Within r²SCAN+rVV10, the reaction Ge-Se + HF → Ge-F + H-Se of one molecule with one Ge-Se bond in amorphous GeSe₂ network (for one representative 2.37 Å Ge–Se bond, attacked Ge coordinated by 4 Se, leaving Se by 2 Ge, Ge–Se–Ge angle 98°) (remark: not checked against measurements; a learned potential made the glass) is found to have an initial-state energy (molecule next to the bond) referenced to the free gas and the bare glass of -0.45 eV.
Within rev-vdW-DF2 on r²SCAN+rVV10 geometries, the reaction Si-CH3 + CH3OH → Si-OCH3 + CH4 of one molecule with one Si-CH3 bond in organosilicate glass (SiCOH) with one methyl group to three Si (modelled as Si30C10O55H30) (at one 1.83 Å bond picked as typical, with the attacked Si bonded to O at 1.61, O at 1.63, O at 1.65 and C at 1.83 Å, and the leaving C to 3 H and 1 Si at angles of 110°, 111° and 112° to the bond) (remark: not checked against measurements; the glass is a bond-switching model) is found to have an initial-state energy (molecule next to the bond) referenced to the free gas and the bare glass of -0.46 eV.
The reaction Si-CH3 + CH3OH → Si-OCH3 + CH4 of one molecule with one Si-CH3 bond in porous OSG (SiCOH) with CH3/Si = 2/3 (Si₂₇C₁₈O₄₅H₅₄ cell) (for one representative 1.83 Å Si–C bond, attacked Si coordinated by 3 O and 1 C, leaving C by 3 H and 1 Si, at 110°, 110° and 112° to the breaking bond) was studied in r²SCAN+rVV10 (remark: not checked against measurements; the glass is a bond-switching model), where its initial-state energy (molecule next to the bond) referenced to the free gas and the bare glass equals -0.51 eV.
Within r²SCAN+rVV10, the reaction Si-OH + H2S → Si-SH + H2O of one molecule with one Si-OH bond in OH-containing amorphous SiO₂ (OH/Si molar ratio 1/6, cell composition Si₃₆O₇₅H₆) (at one typical 1.61 Å bond of the attacked SiO4 unit, leaving O attached to 1 H and 1 Si, its other bond at 117° to this one) (remark: not checked against measurements; the glass is a bond-switching model) is found to have an initial-state energy (molecule next to the bond) referenced to the free gas and the bare glass of -0.27 eV.
Within rev-vdW-DF2 on r²SCAN+rVV10 geometries, the reaction Ge-S + H2 → Ge-H + H-S of one molecule with one Ge-S bond in amorphous GeS₂ network (breaking one 2.33 Å bond, chosen for its low saddle-point energy, between an attacked Ge with 4 S ligands and a leaving S linking 3 Ge at 76° and 81° to the bond) (remark: not checked against measurements; a learned potential made the glass) is found to have an initial-state energy (molecule next to the bond) referenced to the free gas and the bare glass of -0.05 eV.
The reaction Ga-O + NH3 → Ga-NH2 + H-O of one molecule with one Ga-O bond in amorphous InGaZnO₄ network (at a representative 1.84 Å Ga–O bond, with the attacked Ga coordinated by 4 O, and the leaving O by 2 Ga and 1 Zn at 115° and 122° to that bond) was studied in r²SCAN+rVV10 (remark: not checked against measurements; a learned potential made the glass; other bonds change too; the search is unsure in glasses with a metal; includes a lasting rearrangement of the glass), where its initial-state energy (molecule next to the bond) referenced to the free gas and the bare glass equals 1.00 eV.
The reaction Al-O + HF → Al-F + H-O of one molecule with one Al-O bond in amorphous MgAl₂O₄ network (one site chosen for a low-lying TS, bond length 1.84 Å, attacked Al neighbors: 5 O, leaving O neighbors: 2 Al + 1 Mg, angles to the bond: 94°, 141°) was studied in PBE0-D3(BJ) on r²SCAN+rVV10 geometries (remark: not checked against measurements; a learned potential made the glass; the search is unsure in glasses with a metal), where its initial-state energy (molecule next to the bond) referenced to the free gas and the bare glass equals -0.44 eV.
Within r²SCAN+rVV10, the reaction Zr-O + H2 → Zr-H + H-O of one molecule with one Zr-O bond in amorphous Zr₂Al₂O₇ network (breaking one 2.23 Å bond, chosen for its low saddle-point energy, between an attacked Zr with 7 O ligands and a leaving O linking 3 Zr at 87° and 146° to the bond) (remark: not checked against measurements; a learned potential made the glass; other bonds change too; the search is unsure in glasses with a metal) is found to have an initial-state energy (molecule next to the bond) referenced to the free gas and the bare glass of 0.62 eV.
Within rev-vdW-DF2 on r²SCAN+rVV10 geometries, the reaction Si-O + HBr → Si-Br + H-O of one molecule with one Si-O bond in borophosphosilicate glass with three B and two P to 14 Si (modelled as Si28B6P4O75) (at one 1.62 Å bond picked for a low transition state, with the attacked Si bonded to 4 O, and the leaving O to 1 B and 1 Si at an angle of 123° to the bond) (remark: not checked against measurements; the glass is a bond-switching model) is found to have an initial-state energy (molecule next to the bond) referenced to the free gas and the bare glass of -0.23 eV.
The reaction B-C + CH3OH → B-OCH3 + H-C of one molecule with one B-C bond in SiBCN glass (H atomic fraction 8%, model stoichiometry Si₂₈B₂₄N₅₄C₈H₁₀) (at one B–C bond (1.53 Å) chosen for its low-lying transition state, where the attacked B has 2 N and 1 C neighbors and the leaving C has 2 B and 2 Si, at 86°, 113° and 129° to the bond) was studied in r²SCAN on r²SCAN+rVV10 geometries (remark: not checked against measurements; the glass is a bond-switching model; this glass's gap and easiest reactions may be those of defects), where its initial-state energy (molecule next to the bond) referenced to the free gas and the bare glass equals -0.07 eV.
The reaction Si-C + HCl → Si-Cl + H-C of one molecule with one Si-C bond in Si₄₂C₁₀O₆₄ model of amorphous silicon oxycarbide containing 9 at.% carbon and no hydrogen (at one 1.88 Å Si–C bond picked for a low product, with the attacked Si bonded to 3 O and 1 C, and the leaving C to 4 Si at 108°, 110° and 128° to the bond) was studied in rev-vdW-DF2 on r²SCAN+rVV10 geometries (remark: not checked against measurements; the glass is a bond-switching model), where its initial-state energy (molecule next to the bond) referenced to the free gas and the bare glass equals -0.43 eV.
Within PBE0-D3(BJ) on r²SCAN+rVV10 geometries, the reaction Na-O + NH3 → Na-NH2 + H-O of one molecule with one Na-O bond in amorphous Na2Si2O5 (at one 2.28 Å bond picked as typical, with the attacked Na bonded to 5 O, and the leaving O to 1 Si and 3 Na at angles of 86°, 99° and 134° to the bond) (remark: not checked against measurements; a learned potential made the glass; other bonds change too; the search is unsure in glasses with a metal; includes a lasting rearrangement of the glass) is found to have an initial-state energy (molecule next to the bond) referenced to the free gas and the bare glass of 0.08 eV.
The reaction Si-N + HCl → Si-Cl + H-N of one molecule with one Si-N bond in amorphous Hf₂Si₂O₅N₂ network (a single 1.72 Å bond taken as typical, Si under attack has 2 Si–O and 2 Si–N bonds, leaving N bridges 3 Si with angles of 109° and 128° to the attacked bond) was studied in PBE0-D3(BJ) on r²SCAN+rVV10 geometries (remark: not checked against measurements; a learned potential made the glass; other bonds change too; the search is unsure in glasses with a metal), where its initial-state energy (molecule next to the bond) referenced to the free gas and the bare glass equals 1.82 eV.
The reaction Se-Se + H2O → Se-OH + H-Se of one molecule with one Se-Se bond in amorphous As₂Se₃ network (at one 2.36 Å bond picked for a low product, with the attacked Se bonded to 1 Se and 1 As, and the leaving Se to 1 Se and 1 As at an angle of 108° to the bond) was studied in r²SCAN on r²SCAN+rVV10 geometries (remark: not checked against measurements; a learned potential made the glass), where its initial-state energy (molecule next to the bond) referenced to the free gas and the bare glass equals -0.33 eV.
The reaction Si-O + HF → Si-F + H-O of one molecule with one Si-O bond in amorphous La₂Si₂O₇ network (for one representative 1.66 Å Si–O bond, attacked Si coordinated by 4 O, leaving O by 2 Si, Si–O–Si angle 118°) was studied in rev-vdW-DF2 on r²SCAN+rVV10 geometries (remark: not checked against measurements; a learned potential made the glass; other bonds change too; the search is unsure in glasses with a metal), where its initial-state energy (molecule next to the bond) referenced to the free gas and the bare glass equals 0.22 eV.
The reaction Sn-O + HF → Sn-F + H-O of one molecule with one Sn-O bond in amorphous ZnSnO₃ network (breaking one 2.05 Å bond, chosen for its low saddle-point energy, between an attacked Sn with 6 O ligands and a leaving O linking 3 Sn at 109° and 144° to the bond) was studied in r²SCAN+rVV10 (remark: not checked against measurements; a learned potential made the glass; the search is unsure in glasses with a metal; the energy may include a settling of the glass), where its initial-state energy (molecule next to the bond) referenced to the free gas and the bare glass equals -0.37 eV.
Within r²SCAN on r²SCAN+rVV10 geometries, the reaction Ga-O + NH3 → Ga-NH2 + H-O of one molecule with one Ga-O bond in amorphous Ga₂O₃ network (single reaction site picked for a low TS: breaking bond 1.78 Å, first shell of attacked Ga 4 O, first shell of leaving O 2 Ga, angle at leaving atom 140°) (remark: not checked against measurements; a learned potential made the glass; other bonds change too; the search is unsure in glasses with a metal) is found to have an initial-state energy (molecule next to the bond) referenced to the free gas and the bare glass of 0.12 eV.
Within r²SCAN+rVV10, the reaction Si-C + HBr → Si-Br + H-C of one molecule with one Si-C bond in amorphous SiOCN with 11% H (modelled as Si40O40N18C10H14) (at one 1.98 Å bond picked for a low transition state and for a low product, with the attacked Si bonded to 2 O, 1 N and 1 C, and the leaving C to 2 H and 2 Si at angles of 97°, 109° and 140° to the bond) (remark: not checked against measurements; the glass is a bond-switching model) is found to have an initial-state energy (molecule next to the bond) referenced to the free gas and the bare glass of -0.60 eV.
Within PBE0-D3(BJ) on r²SCAN+rVV10 geometries, the reaction Si-C + HCl → Si-Cl + H-C of one molecule with one Si-C bond in amorphous hydrogenated silicon carbonitride (a-SiCN:H) containing 21 at.% hydrogen (Si₄₆N₃₂C₂₆H₂₈ model) (r(Si–C) = 1.94 Å, one bond selected for low ETS, attacked Si CN = 2 (N) + 2 (C), leaving C CN = 4 (Si), θ(Si–C–Si) = 85°/91°/134° to this bond) (remark: not checked against measurements; the glass is a bond-switching model; this glass's gap and easiest reactions may be those of defects) is found to have an initial-state energy (molecule next to the bond) referenced to the free gas and the bare glass of -0.60 eV.
The reaction Si-O + HBr → Si-Br + H-O of one molecule with one Si-O bond in standard-density a-SiO₂ network prepared by the bond-switch technique (one bond chosen for product stability, 1.63 Å long, coordination 4 O at the attacked Si and 2 Si at the leaving O, angle at that O 133°) was studied in r²SCAN+rVV10 (remark: not checked against measurements; the glass is a bond-switching model), where its initial-state energy (molecule next to the bond) referenced to the free gas and the bare glass equals -0.48 eV.
Within r²SCAN+rVV10, the reaction Si-N + HCl → Si-Cl + H-N of one molecule with one Si-N bond in amorphous Si2N2O (at one 1.73 Å bond picked for a low transition state, with the attacked Si bonded to 1 O and 3 N, and the leaving N to 3 Si at angles of 93° and 156° to the bond) (remark: not checked against measurements; a learned potential made the glass) is found to have an initial-state energy (molecule next to the bond) referenced to the free gas and the bare glass of 0.26 eV.